| Crystal | System | Functional | Remark | Result |
|---|---|---|---|---|
| bare TiN(100) | reaction BuCCH → C6H10* (in which its C bonds to the surface's N; BuCCH = 1-hexyne), 1.16 nm² cell | r2SCAN+rVV10 | not checked against measurements | ΔE_rxn (separated reactants → adsorbed products) -1.01 eV |
| CHNH2* dissociation into NH2* and CH* on Rh(111) | - | optB88-vdW//rev-vdW-DF2 | not checked against measurements | reaction energy for separately adsorbed reactants and products -0.41 eV |
| borophosphosilicate glass with three B and two P to 14 Si (modelled as Si28B6P4O75) | reaction B-O + HF → B-F + H-O of one molecule with one B-O bond, at one 1.35 Å bond picked for a low product, with the attacked B bonded to 3 O, and the leaving O to 1 B and 1 Si at an angle of 134° to the bond | r2SCAN+rVV10 | this method missed its lab check on reaction energies; the glass is a bond-switching model; the attacked bond doesn't fully break | reaction energy ΔE referenced to the isolated molecule and the bare glass, negative if favorable -1.16 eV |
| surface reaction SiHF* → SiH* + F* on the Si-terminated IrSi(011) surface (axes b < a < c) | - | optB88-vdW//rev-vdW-DF2 | not checked against measurements | reaction energy for separately adsorbed reactants and products 0.04 eV |
| bare W(110) | reaction AlMe2(OiPr) → AlMe(OiPr)* + Me* (AlMe2(OiPr) = isopropoxodimethylaluminium) at a full inhibitor layer of acetic acid (bound by AcOH → C2H3O2* + ½ H2; 7.4 per nm²), less one molecule per cell,, 1.48 nm² cell | optB88-vdW//r2SCAN+rVV10 | not checked against measurements; the inhibitors move aside, over an unknown barrier | ΔE_rxn (separated reactants → adsorbed products) -0.60 eV |
| pristine Mo(110) | reaction [C2H5O]* + Mo(NtBu)2(NMe2)2 → NMe2* + [C2H5O]Mo(NtBu)2(NMe2) (Mo(NtBu)2(NMe2)2 = bis(tert-butylimido)bis(dimethylamido)molybdenum) at a full inhibitor layer of ethanol (bound by EtOH → C2H5O* + ½ H2; 5.9 per nm²), less one molecule per cell,, surface cell area 1.54 nm² | optB88-vdW//r2SCAN+rVV10 | not checked against measurements; the reference layer relaxed to a lower form | ΔE_rxn (separated reactants → adsorbed products) -0.04 eV; energy of the separated products relative to the separated reactants 0.99 eV |
| β-phase Si3N4(0001) covered by 6.0 OH and 6.0 NH per nm² | reaction O-[C3H9Si]* + Hf(NMe2)4 → O-Hf(NMe2)3* + [C3H9Si]NMe2 (Hf(NMe2)4 = tetrakis(dimethylamido)hafnium) at a full inhibitor layer of (dimethylamino)trimethylsilane (bound by SiMe3(NMe2) + H* → SiC3H9* + C2H7N; 2.0 per nm²), surface cell area 1.50 nm² | rev-vdW-DF2//r2SCAN+rVV10 | not checked against measurements; the slab has a lower form | ΔE_rxn (separated reactants → adsorbed products) 1.34 eV; energy of the separated products relative to the separated reactants -0.62 eV |
| the reaction MoNCl4* → MoCl4* + N* on Mo/N-terminated β-Mo2N(001) | - | r2SCAN+rVV10//rev-vdW-DF2 | this method puts whole depositions too far uphill; may include the slab's own magnetism | reaction energy for separately adsorbed reactants and products -1.21 eV |
| the reaction Al(CH3CH(CH2)CH3)(Me-amd)* → Al(Me-amd)* + CH3CH(CH2)CH3* on Al/Sc-terminated Al3Sc(111) | Me-amd: N,N'-dimethylacetamidinate | rev-vdW-DF2 | this method puts whole depositions too far uphill | reaction energy for separately adsorbed reactants and products 0.46 eV |
| NiAl(110) with 1.1 Br per nm² on its terrace | etch step *AlBr + *Br → AlBr2(g) (the Al is an adatom, and takes Br from the terrace), 0.92 nm² cell | RPBE//r2SCAN+rVV10 | not checked against measurements; the open-shell product is less sure | net reaction energy after product desorption 1.90 eV; E_des(product) 2.22 eV |
| the reaction TiBr4* + AlH2* → AlH2Br* + TiBr3* on Al-terminated γ-TiAl(110) | - | rev-vdW-DF2 | this method puts whole depositions too far uphill; a bond is so stretched that an adsorbate may be little more than its pieces | reaction energy for separately adsorbed reactants and products -0.15 eV |
| organosilicate glass (SiCOH) with 25% of the bridging O atoms replaced by CH2 (Si32C16O48H32 supercell) | reaction Si-C + HF → Si-F + H-C of one molecule with one Si-C bond, scission of one 1.85 Å bond chosen for its low-lying transition state, with 2 O and 2 C around the attacked silicon and 2 H and 2 Si around the leaving carbon, whose other bonds lie 107°, 108° and 120° from it | r2SCAN on r2SCAN+rVV10 geometries | the same calculation in r2SCAN+rVV10 missed its lab check on reaction energies; the glass is a bond-switching model | reaction energy ΔE referenced to the isolated molecule and the bare glass, negative if favorable -1.48 eV |
| amorphous TiO2 surface bearing 4.1 OH groups per nm² | reaction O-H* + MoCl5 → O-MoCl4* + HCl at a full inhibitor layer of 3-hexyne (bound by hexyne + H* → C6H11*; 2.7 per nm²), surface cell area 1.46 nm² | HSE06-D3(BJ)//r2SCAN+rVV10 | not checked against measurements; one patch of a glass that a learned potential made | energy of the separated products relative to the separated reactants -1.05 eV |
| the reaction OOH* → OH* + O* on Ir(111) | - | RPBE//rev-vdW-DF2 | not checked against measurements | reaction energy for separately adsorbed reactants and products -2.28 eV |
| reaction Ru(cod)* + O* → Ru* + cyclo[CH(O)CH2CH2CHCHCH2CH2CH]* on Ru(0001) | cod: 1,5-cyclooctadiene | RPBE//rev-vdW-DF2 | this method puts whole depositions too far uphill | reaction energy for separately adsorbed reactants and products 1.52 eV |
| elementary step CoHCl* → CoCl* + H* at the Al/Co-terminated (110) surface of CoAl | - | optB88-vdW//rev-vdW-DF2 | this method puts whole depositions too far uphill; the program warned about an electronic state | reaction energy for separately adsorbed reactants and products -0.31 eV |